Calculated properties

Q: What does ωB97M-V/SMD//B3LYP-D4 give for the Si–N bond-breaking reaction of Si(NHSiH3)3-NH2 (a cluster representing silicon nitride) with HF and H3PO4 in water (3 extra explicit H2O, [preassociated etchant] = 1 M, associative mechanism) (remark: this method missed its lab check)?
A: The electronic energy of the pre-reaction complex with respect to the separated reactants is -73.6 kJ/mol, the TS1 electronic energy relative to the free reactants (Si-O bond forms) is -67.9 kJ/mol, the electronic energy of adduct IM1 with respect to the separated reactants is -92.8 kJ/mol, the ΔE(TS2, H transfer) relative to separated reactants is -74.8 kJ/mol, the INT2 (adduct) electronic energy relative to infinitely separated reactants is -113.8 kJ/mol and the electronic energy of the third transition state relative to the separated reactants (Si-F forms and 2 H transfers) is -76.7 kJ/mol.

Task: estimate the B3LYP-D4/C-PCM result for the third transition state in the aqueous cleavage of the Si-Si bond of SiH(SiH3)2-SiH3 (a cluster model of silicon) by F⁻ with NH4⁺ (3 further explicit waters, etchant at 1 mol/L, its parts already together, associative path; at this point: H transfer).
Answer: length of the Si–Si bond to the leaving group 4.282 angstrom and magnitude of the imaginary vibrational frequency 318 cm⁻¹

Task: estimate the HSE06 on r²SCAN geometries result for an In atom (bonded to 5 O; to 6 O without the defect; 2.53 Å from the defect) at an O vacancy (charge 0; the missing O was bonded to 3 In and 1 Ga; nearest metals In at 1.6 Å, In at 2.2 Å, In at 2.5 Å, Ga at 2.6 Å and Zn at 3.4 Å) in low-density amorphous InGaZnO4 (4.75 g/cm³) (remark: such values missed their lab check, which had only other elements; a learned potential made the glass).
Answer: C_Q (e²qQ/h) of ¹¹⁵In 168 MHz

Q: What does r²SCAN+rVV10 on rescaled rev-vdW-DF2 geometries give for one B atom filling a single Co vacancy 0.1 Å beneath the Co/Si-terminated (100) facet of CoSi (remark: the same calculation in rev-vdW-DF2 missed its lab check on pure metals; the slab may have a lower magnetic state; the clean slab may be magnetic)?
A: The B-for-Co substitutional energy with μ(B) = E(BH3, gas) − (3/2)E(H2, gas) and μ(Co) = E(FM bulk Co) per atom is 0.12 eV.

Q: What does LC-ωPBE-D3(BJ)/SMD//B3LYP-D4 give for the aqueous cleavage of the Si-O bond of Si(OCH3)2(CH2OC(O)(CH2CH2CH3))-OCH3 by acid hydrolysis with H3O⁺ (3 further explicit waters, etchant at 1 mol/L, associative path) (remark: this method missed its lab check; probably too high, as the hydronium must stay beside the bond)?
A: The largest free energy barrier at 25 °C measured from the reactants or any preceding minimum is 71.8 kJ/mol and the per-bond log10 TST rate (rate in s⁻¹) for 1 M etchant at T = 25 °C is 0.2.

Task: estimate the r²SCAN+rVV10 result for Pca2₁ ZrO2 with 6.25% Y on cation sites, compensated by vacancies on 1.56% of O sites ((001) film, -2% biaxial strain, one Zr30Y2O63 SQS, lowest-barrier unconstrained switching path found, 32 f.u.).
Answer: volume per cation at the transition state 33.32 Å3 and computed band gap Eg (at the transition state) 4.13 eV

Q: What does DFT (r2SCAN) give for an O atom (bonded to 4 Zn; to 3 Zn without the defect; 2.55 Å from the defect) at an O vacancy holding one H (charge -1; as H on metal; the missing O was bonded to 1 In and 3 Zn; nearest metals Zn at 1.5 Å, Zn at 1.8 Å, In at 2.0 Å, Zn at 2.5 Å and Zn at 3.1 Å) in amorphous oxide of In and Zn in the atomic ratio 1:3 (remark: such values missed their lab check; a learned potential made the glass; it may ionize in a larger cell; metals trap two of the electrons, and in HSE06 such forms are almost never as stable as charge +1)?
A: The ¹⁷O quadrupole coupling C_Q (eQV_zz/h) is 3.94 MHz and the asymmetry ηQ of the quadrupole coupling tensor is 0.39.

Task: estimate the ωB97M-V//ωB97X-D3(BJ) result for gaseous Rh(iPr-amd)(CO) (name: carbonyl(N,N'-diisopropylacetamidinato)rhodium) (remark: not checked against measurements; spin-contaminated).
Answer: vertical detachment energy of the anion 1.66 eV

Task: estimate the rev-vdW-DF2 on r²SCAN+rVV10 geometries result for one O2 molecule on free-standing monolayer h-BN with a six-atom hole (one ring) whose 6 rim atoms each carry one H (at the transition state for passing through) (remark: the molecule can also react with the sheet).
Answer: total magnetization 2 μ_B

Task: estimate the HSE06-D3(BJ)//r²SCAN+rVV10 result for the etch step SF4(g) → F (on 1 Mg) + SF3 (on 2 Mg and 1 O) (SF4 breaking its S-F bond) on MgO(100) (clean surface) (cell area 1.41 nm²) (remark: not checked against measurements; a barrierless path may exist; the path starts from an adduct; the saddle covers only a later part of the step).
Answer: forward barrier from the adsorbed state 0.57 eV and barrier height relative to the separated reactants -0.76 eV

Task: estimate the ωB97M-V//ωB97X-D3(BJ) result for the gas-phase dissociation Ta(NtBu)Cl⁻ → Ta(NtBu)⁻ + Cl (remark: not checked against measurements).
Answer: 0 K dissociation energy 5.89 eV

Q: What does PBEsol ΔSCF on r²SCAN geometries give for interstitial Si in α-quartz SiO2 (P3221) (charge +4, atom: O with 3 Si at 1.73 to 1.80 Å, 1.8 Å from the defect) (remark: such values missed their lab check; an unsure alignment)?
A: The binding-energy shift of the O 1s photoemission peak from its position in the defect-free material is 5.27 eV.